Task: estimate the DFT-PBE result for gallium incorporated on the silicon sublattice (site 3 of 5) in GeSi5N8 (Pm) (1 in 10) (remark: doubtful: it includes the strain energy of another functional's geometry).
Answer: substitution energy 3.41 eV

Task: estimate the DFT (LDA) result for a (110)-oriented surface of Pb2SSe (P4/mmm) (12.0 Å film).
Answer: electron affinity 3.64 eV

Task: estimate the hybrid DFT (HSE06) result for LiP5 (Pna21).
Answer: calculated band gap 2.04 eV

Q: What does LAK give for Cs3RbWSeO6 (P3) (remark: doubtful: it includes the strain energy of another functional's geometry)?
A: The energy of mixing from Cs4WSeO6 and Rb4WSeO6 in the P3 structure is 0.530 meV/atom.

Task: estimate the DFT-PBEsol result for a (100)-oriented surface of WCoSi (Pnma) (6.0 Å film).
Answer: work function 4.62 eV

Task: estimate the MACE-MPA-0 (machine-learned potential) result for a (100)-oriented surface of IrPtGe2 (Pmn21) (5.5 Å film).
Answer: surface energy 1.29 J/m²

Task: estimate the DFT-PBEsol result for MgFeO2 (R-3m).
Answer: magnetic moment 1.00 μB per atom

Task: estimate the DFT-PBEsol result for KBiO3 (potassium bismuthate) (R-3).
Answer: calculated band gap 1.22 eV
In experiments on KBiO3 (phase not stated), the band gap is 2.04 eV.